Calculated properties

Crystal, System, Method, Remark, Result
"Si0.5Ge0.5 (001) 2x1, clean, fully strained to Si, in-plane strain −2.0%", "reaction SiH3CH3(g) → SiH2CH3* + H* (dissociative adsorption) at the two atoms of one dimer (bare Ge and bare Ge), 2.36 nm² cell", r2SCAN+rVV10, one random arrangement of the alloy, "d(Si–Ge) at the TS (bond formed) 3.05 Å; d(H–Ge) at the TS (bond formed) 1.59 Å; R(Si-H) in the transition-state geometry, bond broken 2.09 Å; minimum possible magnitude of the imaginary frequency at the saddle point 195 cm-1"
otherwise H-saturated Ge(110), "reaction SiH2I2(g) → SiH2I* + I* (dissociative adsorption) at two bonded surface atoms (bare Ge and bare Ge), 1.36 nm² cell", r2SCAN+rVV10, -, "d(Si–Ge) at the TS (bond formed) 2.87 Å; d(I–Ge) at the TS (bond formed) 2.79 Å; R(Si-I) in the transition-state geometry, bond broken 2.59 Å; minimum possible magnitude of the imaginary frequency at the saddle point 49 cm-1"